First-principles data

DFT-r2SCAN gives a free-standing 2.36 nm thick (111) film of Al3Sc (Pm-3m) (10 atomic layers, 300 K, current along [10-1]) (remark: not checked against measurements) a ballistic conductance per unit width of 12.1 G₀/nm, a Sharvin conductance per unit area of 0.397 ×10¹⁵ S/m², a per-area ballistic conductance ratio (G/A)/(G/A)_bulk of 0.696 and a fraction of bulk conductivity at the same constant scattering time of 0.427. DFT-r2SCAN gives an unsupported (110) film with a thickness of 3.04 nm, made of NiAl (#221) (thickness: 15 atomic layers, top-side adsorbate: ordered N at 8.6 atoms/nm², temperature: 300 K, transport direction: [001]) (remark: not checked against measurements; the adsorbed layer is unstable against desorbing as molecules) a ballistic conductance per unit width of 31.6 G₀/nm, a Sharvin conductance per unit area of 0.806 ×10¹⁵ S/m², a per-area ballistic conductance ratio (G/A)/(G/A)_bulk of 0.816, a fraction of bulk conductivity at the same constant scattering time of 0.642 and a ballistic conductance ratio G/G_clean (same crystallographic direction) of 0.855. PBEsol + non-self-consistent spin-orbit coupling on rescaled r2SCAN geometries gives an unsupported (0001) film with a thickness of 0.99 nm, made of WC (#187) (7 atomic layers thick, W-terminated top and bottom, current in the [11-20] direction at 300 K) (remark: not checked against measurements) a ballistic conductance per unit width of 6.77 G₀/nm, a Sharvin conductance per unit area of 0.530 ×10¹⁵ S/m², a per-area ballistic conductance ratio (G/A)/(G/A)_bulk of 1.78 and a fraction of bulk conductivity at the same constant scattering time of 1.79. PBEsol on rescaled r2SCAN geometries predicts that an unsupported (111) film with a thickness of 1.12 nm, made of RuAl (#221) (13 atomic layers thick, Al-terminated top and bottom, current in the [10-1] direction at 300 K) (remark: not checked against measurements) has a ballistic conductance per width G/W at -0.2 eV relative to the Fermi level of 12.4 G₀/nm, a ballistic conductance per width G/W at -0.1 eV relative to the Fermi level of 11.4 G₀/nm, a ballistic conductance per width G/W at +0.1 eV relative to the Fermi level of 8.90 G₀/nm and a ballistic conductance per width G/W at +0.2 eV relative to the Fermi level of 7.64 G₀/nm. PBEsol on rescaled r2SCAN geometries gives an unsupported (0001) film with a thickness of 1.71 nm, made of Ru (#194) (thickness: 8 atomic layers, top-side adsorbate: ordered O at 7.9 atoms/nm², temperature: 300 K, transport direction: [11-20]) (remark: not checked against measurements) a ballistic conductance per unit width of 26.9 G₀/nm, a Sharvin conductance per unit area of 1.23 ×10¹⁵ S/m², a per-area ballistic conductance ratio (G/A)/(G/A)_bulk of 0.835, a fraction of bulk conductivity at the same constant scattering time of 0.588 and a ballistic conductance ratio G/G_clean (same crystallographic direction) of 0.796. RPBE on rescaled r2SCAN geometries gives an unsupported (110) film with a thickness of 0.94 nm, made of Rh (#225) (7-atomic-layer film with current flowing along [001] at 300 K) (remark: not checked against measurements; functionals differ widely on its moments) a ballistic conductance per unit width of 18.9 G₀/nm, a Sharvin conductance per unit area of 1.54 ×10¹⁵ S/m², a per-area ballistic conductance ratio (G/A)/(G/A)_bulk of 0.660 and a fraction of bulk conductivity at the same constant scattering time of 0.395. PBEsol + non-self-consistent spin-orbit coupling gives an unsupported (111) film with a thickness of 1.81 nm, made of Pt (#225) (8-atomic-layer film with current flowing along [1-21] at 300 K) (remark: not checked against measurements) a ballistic conductance per width G/W at -0.2 eV relative to the Fermi level of 37.7 G₀/nm, a ballistic conductance per width G/W at -0.1 eV relative to the Fermi level of 37.3 G₀/nm, a ballistic conductance per width G/W at +0.1 eV relative to the Fermi level of 31.0 G₀/nm and a ballistic conductance per width G/W at +0.2 eV relative to the Fermi level of 27.7 G₀/nm. PBEsol on rescaled r2SCAN geometries gives an unsupported (111) film with a thickness of 3.07 nm, made of CoSi₂ (#225) (30 atomic layers, Si termination top and bottom, bulk-truncated d_12(Si–Co) = 0.77 Å, ordered F adatoms (8.2 nm⁻²) on the top face only, 300 K, I ∥ [10-1]) (remark: not checked against measurements) a ballistic conductance per width G/W at -0.2 eV relative to the Fermi level of 31.3 G₀/nm, a ballistic conductance per width G/W at -0.1 eV relative to the Fermi level of 30.2 G₀/nm, a ballistic conductance per width G/W at +0.1 eV relative to the Fermi level of 25.9 G₀/nm and a ballistic conductance per width G/W at +0.2 eV relative to the Fermi level of 23.7 G₀/nm. PBEsol on rescaled r2SCAN geometries predicts that an unsupported (111) film with a thickness of 0.46 nm, made of Al (#225) (2-atomic-layer film with current flowing along [10-1] at 300 K) (remark: not checked against measurements) has a ballistic conductance per width G/W at -0.2 eV relative to the Fermi level of 10.1 G₀/nm, a ballistic conductance per width G/W at -0.1 eV relative to the Fermi level of 10.2 G₀/nm, a ballistic conductance per width G/W at +0.1 eV relative to the Fermi level of 10.0 G₀/nm and a ballistic conductance per width G/W at +0.2 eV relative to the Fermi level of 9.50 G₀/nm. PBEsol + non-self-consistent spin-orbit coupling on rescaled r2SCAN geometries gives an unsupported (100) film with a thickness of 0.77 nm, made of Ir (#225) (thickness: 4 atomic layers, top-side adsorbate: ordered H at 6.7 atoms/nm², temperature: 300 K, transport direction: [001]) (remark: not checked against measurements) a ballistic conductance per unit width of 15.4 G₀/nm, a Sharvin conductance per unit area of 1.55 ×10¹⁵ S/m², a per-area ballistic conductance ratio (G/A)/(G/A)_bulk of 0.797, a fraction of bulk conductivity at the same constant scattering time of 0.466 and a ballistic conductance ratio G/G_clean (same crystallographic direction) of 0.843. DFT-r2SCAN predicts that a free-standing 1.13 nm thick (11-20) film of MoP (P-6m2) (7 atomic layers, 300 K, current along [1-100]) (remark: not checked against measurements; magnetic here, unlike the bulk, perhaps spuriously; functionals differ widely on its moments) has a ballistic conductance per unit width of 4.35 G₀/nm, a Sharvin conductance per unit area of 0.298 ×10¹⁵ S/m², a per-area ballistic conductance ratio (G/A)/(G/A)_bulk of 0.502, a fraction of bulk conductivity at the same constant scattering time of 0.283 and a majority-spin ballistic conductance fraction G_maj/(G_maj + G_min) of 50 %. RPBE on rescaled r2SCAN geometries predicts that an unsupported (110) film with a thickness of 1.75 nm, made of Au (#225) (12-atomic-layer film with current flowing along [001] at 300 K) (remark: not checked against measurements) has a ballistic conductance per unit width of 16.4 G₀/nm, a Sharvin conductance per unit area of 0.715 ×10¹⁵ S/m², a per-area ballistic conductance ratio (G/A)/(G/A)_bulk of 0.853 and a fraction of bulk conductivity at the same constant scattering time of 0.699. RPBE on rescaled r2SCAN geometries predicts that an unsupported (001) film with a thickness of 1.93 nm, made of Al₃Ti (#139) (D022 structure, 9 atomic layers, both faces Al-terminated, 300 K, current along [010]) (remark: not checked against measurements) has a ballistic conductance per width G/W at -0.2 eV relative to the Fermi level of 10.2 G₀/nm, a ballistic conductance per width G/W at -0.1 eV relative to the Fermi level of 9.35 G₀/nm, a ballistic conductance per width G/W at +0.1 eV relative to the Fermi level of 9.42 G₀/nm and a ballistic conductance per width G/W at +0.2 eV relative to the Fermi level of 9.99 G₀/nm. DFT-r2SCAN gives a free-standing 1.1 nm thick (100) film of Mo (Im-3m) (7 atomic layers, with 10.1 N atoms/nm² adsorbed in an ordered layer on the top face, 300 K, current along [011]) (remark: not checked against measurements; magnetic here, unlike the bulk, perhaps spuriously; another spin state competes) a ballistic conductance per unit width of 11.5 G₀/nm, a Sharvin conductance per unit area of 0.807 ×10¹⁵ S/m², a per-area ballistic conductance ratio (G/A)/(G/A)_bulk of 0.701, a fraction of bulk conductivity at the same constant scattering time of 0.325 and a majority-spin ballistic conductance fraction G_maj/(G_maj + G_min) of 57 %. PBEsol + non-self-consistent spin-orbit coupling on rescaled r2SCAN geometries gives an unsupported (001) film with a thickness of 1.77 nm, made of NbAs (#109) (12-atomic-layer asymmetric slab, ordered N adsorption on the Nb-terminated top side at 8.3 × 10¹⁴ atoms/cm², 300 K, conduction along the low-conductance in-plane <100> axis) (remark: not checked against measurements) a ballistic conductance per width G/W at -0.2 eV relative to the Fermi level of 9.23 G₀/nm, a ballistic conductance per width G/W at -0.1 eV relative to the Fermi level of 8.28 G₀/nm, a ballistic conductance per width G/W at +0.1 eV relative to the Fermi level of 5.12 G₀/nm and a ballistic conductance per width G/W at +0.2 eV relative to the Fermi level of 3.87 G₀/nm. DFT-PBEsol predicts that an unsupported (110) film with a thickness of 1.2 nm, made of CoAl (#221) (thickness: 6 atomic layers, top-side adsorbate: ordered N at 8.9 atoms/nm², temperature: 300 K, transport direction: [1-10]) (remark: not checked against measurements; the adsorbed layer is unstable against desorbing as molecules) has a ballistic conductance per unit width of 4.43 G₀/nm, a Sharvin conductance per unit area of 0.287 ×10¹⁵ S/m², a per-area ballistic conductance ratio (G/A)/(G/A)_bulk of 0.657, a fraction of bulk conductivity at the same constant scattering time of 0.382 and a ballistic conductance ratio G/G_clean (same crystallographic direction) of 0.678. DFT-r2SCAN gives a free-standing 1.1 nm thick (100) film of CuAl2 (I4/mcm) (11 atomic layers, both faces Al-terminated and cut 1.09 Å above the next Al layer, 300 K, current along [010]) (remark: not checked against measurements) a ballistic conductance per unit width of 11.6 G₀/nm, a Sharvin conductance per unit area of 0.821 ×10¹⁵ S/m², a per-area ballistic conductance ratio (G/A)/(G/A)_bulk of 0.884 and a fraction of bulk conductivity at the same constant scattering time of 0.807. RPBE on rescaled r2SCAN geometries gives a free-standing 0.91 nm thick (010) film of TiSi (Pnma) (5 atomic layers, 300 K, current along [001]) (remark: not checked against measurements; very sensitive to the Fermi level) a ballistic conductance per unit width of 2.00 G₀/nm, a Sharvin conductance per unit area of 0.169 ×10¹⁵ S/m², a per-area ballistic conductance ratio (G/A)/(G/A)_bulk of 0.719 and a fraction of bulk conductivity at the same constant scattering time of 0.381. PBEsol + non-self-consistent spin-orbit coupling on rescaled r2SCAN geometries predicts that an unsupported (101) film with a thickness of 0.59 nm, made of MoSi₂ (#139) ([010] transport at 300 K, 6 atomic layers, two Si-terminated surfaces with an as-cut outer Si–Mo interlayer distance of 0.99 Å) (remark: not checked against measurements) has a ballistic conductance per width G/W at -0.2 eV relative to the Fermi level of 5.83 G₀/nm, a ballistic conductance per width G/W at -0.1 eV relative to the Fermi level of 5.45 G₀/nm, a ballistic conductance per width G/W at +0.1 eV relative to the Fermi level of 4.79 G₀/nm and a ballistic conductance per width G/W at +0.2 eV relative to the Fermi level of 4.44 G₀/nm. PBEsol + non-self-consistent spin-orbit coupling on rescaled r2SCAN geometries gives a free-standing 3.05 nm thick (110) film of Ag (Fm-3m) (21 atomic layers, 300 K, current along [1-10]) (remark: not checked against measurements) a ballistic conductance per width G/W at -0.2 eV relative to the Fermi level of 35.0 G₀/nm, a ballistic conductance per width G/W at -0.1 eV relative to the Fermi level of 35.5 G₀/nm, a ballistic conductance per width G/W at +0.1 eV relative to the Fermi level of 36.7 G₀/nm and a ballistic conductance per width G/W at +0.2 eV relative to the Fermi level of 37.3 G₀/nm. RPBE on rescaled r2SCAN geometries gives a free-standing 1.87 nm thick (110) film of Ta (Im-3m) (8 atomic layers, 300 K, current along [1-1-1]) (remark: not checked against measurements) a ballistic conductance per width G/W at -0.2 eV relative to the Fermi level of 34.7 G₀/nm, a ballistic conductance per width G/W at -0.1 eV relative to the Fermi level of 33.9 G₀/nm, a ballistic conductance per width G/W at +0.1 eV relative to the Fermi level of 30.3 G₀/nm and a ballistic conductance per width G/W at +0.2 eV relative to the Fermi level of 29.3 G₀/nm. PBEsol + non-self-consistent spin-orbit coupling on rescaled r2SCAN geometries gives an unsupported (100) film with a thickness of 1.31 nm, made of CoSi (#198) (24-atomic-layer slab, Co/Si termination on both sides, each cleaved 0.87 Å above the next Co/Si layer, in-plane current along the less conductive <100> direction at 300 K) (remark: not checked against measurements; functionals differ widely on its moments) a ballistic conductance per width G/W at -0.2 eV relative to the Fermi level of 4.16 G₀/nm, a ballistic conductance per width G/W at -0.1 eV relative to the Fermi level of 3.37 G₀/nm, a ballistic conductance per width G/W at +0.1 eV relative to the Fermi level of 4.65 G₀/nm and a ballistic conductance per width G/W at +0.2 eV relative to the Fermi level of 3.54 G₀/nm. PBEsol + non-self-consistent spin-orbit coupling on rescaled r2SCAN geometries predicts that an unsupported (100) film with a thickness of 1.37 nm, made of ZrN (#225) (6-atomic-layer film with current flowing along [011] at 300 K) (remark: not checked against measurements) has a ballistic conductance per width G/W at -0.2 eV relative to the Fermi level of 16.4 G₀/nm, a ballistic conductance per width G/W at -0.1 eV relative to the Fermi level of 16.4 G₀/nm, a ballistic conductance per width G/W at +0.1 eV relative to the Fermi level of 16.8 G₀/nm and a ballistic conductance per width G/W at +0.2 eV relative to the Fermi level of 17.6 G₀/nm. DFT-r2SCAN gives an unsupported (100) film with a thickness of 1.9 nm, made of RuSi (#221) (13 atomic layers thick, Si-terminated top and bottom, current in the [010] direction at 300 K) (remark: not checked against measurements) a ballistic conductance per unit width of 15.7 G₀/nm, a Sharvin conductance per unit area of 0.643 ×10¹⁵ S/m², a per-area ballistic conductance ratio (G/A)/(G/A)_bulk of 1.48 and a fraction of bulk conductivity at the same constant scattering time of 0.766. PBEsol on rescaled r2SCAN geometries gives a free-standing 0.78 nm thick (110) film of Mo3Si (Pm-3n) (9 atomic layers, both faces Si-terminated, 300 K, current along [001]) (remark: not checked against measurements) a ballistic conductance per unit width of 5.49 G₀/nm, a Sharvin conductance per unit area of 0.550 ×10¹⁵ S/m², a per-area ballistic conductance ratio (G/A)/(G/A)_bulk of 0.678 and a fraction of bulk conductivity at the same constant scattering time of 0.394. PBEsol on rescaled r2SCAN geometries predicts that an unsupported (111) film with a thickness of 1.55 nm, made of NiSi₂ (#225) ([1-21] transport at 300 K, 15 atomic layers, two Si-terminated surfaces with an as-cut outer Si–Ni interlayer distance of 0.78 Å) (remark: not checked against measurements) has a ballistic conductance per width G/W at -0.2 eV relative to the Fermi level of 8.24 G₀/nm, a ballistic conductance per width G/W at -0.1 eV relative to the Fermi level of 8.98 G₀/nm, a ballistic conductance per width G/W at +0.1 eV relative to the Fermi level of 10.7 G₀/nm and a ballistic conductance per width G/W at +0.2 eV relative to the Fermi level of 10.7 G₀/nm. DFT-r2SCAN gives a free-standing 1.16 nm thick (100) film of Nb (Im-3m) (7 atomic layers, 300 K, current along [011]) (remark: not checked against measurements) a ballistic conductance per unit width of 16.7 G₀/nm, a Sharvin conductance per unit area of 1.11 ×10¹⁵ S/m², a per-area ballistic conductance ratio (G/A)/(G/A)_bulk of 0.601 and a fraction of bulk conductivity at the same constant scattering time of 0.480. DFT-r2SCAN gives an unsupported (001) film with a thickness of 1.67 nm, made of NiSi (#62) ([100] transport at 300 K, 24 atomic layers, two Si-terminated surfaces with an as-cut outer Si–Ni interlayer distance of 0.59 Å) (remark: not checked against measurements; a slightly lower magnetic state may exist) a ballistic conductance per unit width of 10.9 G₀/nm, a Sharvin conductance per unit area of 0.503 ×10¹⁵ S/m², a per-area ballistic conductance ratio (G/A)/(G/A)_bulk of 0.778 and a fraction of bulk conductivity at the same constant scattering time of 0.586. DFT-r2SCAN gives a free-standing 0.75 nm thick (101) film of Mo2N (I41/amd) (12 atomic layers, both faces Mo-terminated and cut 0.94 Å above the next Mo/N layer, 300 K, current along [1-1-1]) (remark: not checked against measurements) a ballistic conductance per unit width of 5.32 G₀/nm, a Sharvin conductance per unit area of 0.550 ×10¹⁵ S/m², a per-area ballistic conductance ratio (G/A)/(G/A)_bulk of 0.618 and a fraction of bulk conductivity at the same constant scattering time of 0.354. RPBE on rescaled r2SCAN geometries predicts that an unsupported (0001) film with a thickness of 0.55 nm, made of Pd₂Si (#189) (3-atomic-layer slab, Pd/Si-terminated on both sides with an as-cut spacing of 1.75 Å to the next Pd/Si layer, transport along [1-100] at 300 K) (remark: not checked against measurements) has a ballistic conductance per unit width of 4.93 G₀/nm, a Sharvin conductance per unit area of 0.691 ×10¹⁵ S/m², a per-area ballistic conductance ratio (G/A)/(G/A)_bulk of 1.95 and a fraction of bulk conductivity at the same constant scattering time of 1.26. RPBE on rescaled r2SCAN geometries gives an unsupported (10-10) film with a thickness of 1.19 nm, made of Os (#194) (10-atomic-layer slab, Os termination on both sides, each cut 0.79 Å above the adjacent layer, 300 K, current ∥ [1-210]) (remark: not checked against measurements; functionals differ widely on its moments) a ballistic conductance per unit width of 19.5 G₀/nm, a Sharvin conductance per unit area of 1.26 ×10¹⁵ S/m², a per-area ballistic conductance ratio (G/A)/(G/A)_bulk of 1.08, a fraction of bulk conductivity at the same constant scattering time of 0.804 and a majority-spin ballistic conductance fraction G_maj/(G_maj + G_min) of 49 %. DFT-r2SCAN gives an unsupported (100) film with a thickness of 2.93 nm, made of PtAl (#198) (24 atomic planes, Al/Pt-terminated top and bottom, each cut 0.92 Å above the next Al/Pt plane, 300 K, J ∥ higher-σ in-plane <100> axis) (remark: not checked against measurements) a ballistic conductance per unit width of 6.76 G₀/nm, a Sharvin conductance per unit area of 0.179 ×10¹⁵ S/m², a per-area ballistic conductance ratio (G/A)/(G/A)_bulk of 0.885 and a fraction of bulk conductivity at the same constant scattering time of 0.832.